Simulation summary

With r²SCAN, we obtain for Si in fcc Ir (at the Σ3 (112)[1-10] STGB) (substitutional at Ir site, 2.76 solute atoms/nm²) a closest Si-Ir approach of 2.54 angstrom, a Q_Bader of solute Si of 1.08 e and a segregation-induced normal expansion of the grain boundary, relative to the undecorated boundary of -0.06 angstrom.